Computed values

Task: estimate the r²SCAN result for gallium-site barium (Ba_Ga) in Al3GaP4 in P-43m (an ordered alloy).
Answer: closest barium–phosphorus distance, charge state 0 2.86 Å, off-center distance of the Ba dopant, charge state 0 0.68 Å, closest barium–phosphorus distance, charge state -1 2.90 Å and off-center distance of the Ba dopant, charge state -1 0.39 Å